Computed values

| Compound | Symmetry | Theory | Volume [Å³/atom] |
|---|---|---|---|
| BiLuScTe | P1 | optPBE-vdW | 28.1 |
| BaMg4O5 | C2/m | r2SCAN | 12.3 |